optB88-vdW//rev-vdW-DF2 gives the surface reaction Si₃H₈(a) → SiH₃SiH₂(a) + SiH₃(a) on Si-terminated NbSi₂(101̄2) with Cl preadsorbed at 9.1 atoms nm⁻² (surface cell area 1.53 nm²) (remark: the same calculation in rev-vdW-DF2 missed its lab check on clean surfaces' barriers; the surface itself rearranges; an adsorbed state may be short-lived; it may split as it lands; the layer has a lower arrangement that the search missed; the layer rearranges into a higher form than its reference, and a lower one may exist; the search may have missed a lower arrangement of the layer; may include a further rebuilding of the surface; getting through the layer probably has a higher barrier; only an estimate, as no saddle converged) a reaction barrier measured from the adsorbed reactant of 1.93 eV.
rev-vdW-DF2 predicts that the AlF–F bond-breaking step AlF₂* → AlF* + F* on Al-terminated D023-ZrAl₃(110) (remark: this method missed its lab check) has a reaction barrier measured from the adsorbed reactant of 0.57 eV.
r2SCAN+rVV10//rev-vdW-DF2 gives the reaction Ni(dmap)2* → Ni(dmap)* + dmap* on Ni/Si-terminated NiSi(111) precovered with 3.9 I per nm² (1.54 nm² cell, dmap: 1-dimethylamino-2-propoxide) (remark: the same calculation in rev-vdW-DF2 missed its lab check on clean surfaces' barriers) a reaction barrier measured from the adsorbed reactant of 0.57 eV.
r2SCAN+rVV10//rev-vdW-DF2 gives the reaction AlH(CH3)Cl* → Al(CH3)Cl* + H* on Al/Ru-terminated RuAl(110) (remark: the same calculation in rev-vdW-DF2 missed its lab check; the slab's lower magnetic state isn't used) a reaction barrier measured from the adsorbed reactant of 0.04 eV and a transition-state energy referenced to the vapor-phase reactant of -3.24 eV.
rev-vdW-DF2 predicts that the reaction CCHCHCC* → CHCHC* + C2* on Sc/Si-terminated ScSi(010) (axes c < a < b) (remark: this method missed its lab check) has a reaction barrier measured from the adsorbed reactant of 0.96 eV.
r2SCAN+rVV10//rev-vdW-DF2 gives the elementary step Al(CH₃)I₂* → AlI₂* + CH₃* over Al/Cu-terminated η2-CuAl(001) with lattice axes ordered b < c < a (remark: the same calculation in rev-vdW-DF2 missed its lab check) a reaction barrier measured from the adsorbed reactant of 0.62 eV and a transition-state energy referenced to the vapor-phase reactant of -1.76 eV.
r2SCAN+rVV10//rev-vdW-DF2 gives the elementary step HCOOH(ad) → HCOO(ad) + H(ad) on acac-modified Mo(110) (ligand density 2.3 nm⁻²) (1.75 nm² cell, acac: acetylacetonate) (remark: the same calculation in rev-vdW-DF2 missed its lab check on clean surfaces' barriers; the layer has a lower arrangement that the search missed) a reaction barrier measured from the adsorbed reactant of 0.19 eV and an activation energy of the reverse reaction from the separately adsorbed products of 1.70 eV.
optB88-vdW//rev-vdW-DF2 gives H₂O(ads) → OH(ads) + H(ads) on Ru(0001) at a CH₂CHCHCH₂ precoverage of 2.0 nm⁻² (surface cell area 1.02 nm²) (remark: the same calculation in rev-vdW-DF2 missed its lab check on clean surfaces' barriers) a reaction barrier measured from the adsorbed reactant of 0.65 eV, an activation energy of the reverse reaction from the separately adsorbed products of 1.16 eV and a transition-state destabilization relative to the clean surface, both energies referenced to the gas (positive = less stable) of -0.06 eV.